* Zr2VPd (P4/mmm): r2SCAN meta-GGA plasma frequency 3.03 eV, root-mean-square Fermi velocity 2.88 ×10⁵ m/s, interconnect figure of merit ρλ 16.3 ×10⁻¹⁶ Ω m², minimum plasma frequency 2.60 eV, highest plasma frequency ω_p in any direction 3.23 eV, ρ_0λ along the best axis 14.3 ×10⁻¹⁶ Ω m²
* tetragonal intermetallic V2MoPt (P4/mmm): r2SCAN meta-GGA plasma frequency 4.72 eV, root-mean-square Fermi velocity 3.78 ×10⁵ m/s, interconnect figure of merit ρλ 9.55 ×10⁻¹⁶ Ω m², minimum plasma frequency 4.28 eV, highest plasma frequency ω_p in any direction 5.50 eV, ρ_0λ along the best axis 7.43 ×10⁻¹⁶ Ω m²
* orthorhombic intermetallic Ti4TaPd3 (Pmmm): r2SCAN meta-GGA plasma frequency 3.33 eV, root-mean-square Fermi velocity 2.76 ×10⁵ m/s, interconnect figure of merit ρλ 13.8 ×10⁻¹⁶ Ω m², minimum plasma frequency 2.22 eV, highest plasma frequency ω_p in any direction 4.08 eV, ρ_0λ along the best axis 9.61 ×10⁻¹⁶ Ω m²
* MgAg4Ga2 (Fddd): r2SCAN meta-GGA plasma frequency 5.18 eV, root-mean-square Fermi velocity 9.14 ×10⁵ m/s, interconnect figure of merit ρλ 17.9 ×10⁻¹⁶ Ω m², minimum plasma frequency 4.79 eV, highest plasma frequency ω_p in any direction 5.69 eV, ρ_0λ along the best axis 14.6 ×10⁻¹⁶ Ω m²
* orthorhombic intermetallic SrMg6In6 (Immm): r2SCAN meta-GGA plasma frequency 4.70 eV, root-mean-square Fermi velocity 8.07 ×10⁵ m/s, interconnect figure of merit ρλ 19.1 ×10⁻¹⁶ Ω m², minimum plasma frequency 4.01 eV, highest plasma frequency ω_p in any direction 5.10 eV, ρ_0λ along the best axis 16.3 ×10⁻¹⁶ Ω m²
* monoclinic Ca2UHfN4 (calcium uranium hafnium nitride) (P2/m): r2SCAN meta-GGA plasma frequency 2.43 eV, root-mean-square Fermi velocity 3.48 ×10⁵ m/s, interconnect figure of merit ρλ 30.4 ×10⁻¹⁶ Ω m², minimum plasma frequency 1.96 eV, highest plasma frequency ω_p in any direction 2.75 eV, ρ_0λ along the best axis 25.8 ×10⁻¹⁶ Ω m²
* rhombohedral Ag6MoF12 (silver molybdenum fluoride) (R-3): r2SCAN meta-GGA plasma frequency 0.57 eV, root-mean-square Fermi velocity 0.73 ×10⁵ m/s, interconnect figure of merit ρλ 119 ×10⁻¹⁶ Ω m², minimum plasma frequency 0.51 eV, highest plasma frequency ω_p in any direction 0.60 eV, ρ_0λ along the best axis 108 ×10⁻¹⁶ Ω m²
* monoclinic Sr2Co2As2N (C2/m): r2SCAN meta-GGA plasma frequency 1.91 eV, root-mean-square Fermi velocity 2.58 ×10⁵ m/s, interconnect figure of merit ρλ 37.3 ×10⁻¹⁶ Ω m², minimum plasma frequency 1.39 eV, highest plasma frequency ω_p in any direction 2.29 eV, ρ_0λ along the best axis 27.1 ×10⁻¹⁶ Ω m²